First-principles data

r2SCAN with the coupling to phonons gives LuPdAl in P-62m a Sommerfeld coefficient γ in r2SCAN of 5.66 mJ/(mol K²).